r²SCAN predicts that a (001)-oriented V4CeO12 surface in Pbcn has a surface energy of 0.38 J/m2.
r2SCAN with the coupling to phonons predicts that MoV7Nb3Ti in R3m (spin-orbit: if heavy) has a Sommerfeld coefficient γ in r2SCAN, with any correction for spin-orbit coupling of 91.59 mJ/(mol K²).
r²SCAN gives Cu2LiCsSe3 in P42/mmc a shear modulus of 13 GPa and a Young's modulus of 36 GPa.
r2SCAN+U predicts that Fe2Sr3TeO9 in P-3m1 has a net moment of 0.00 μB/atom.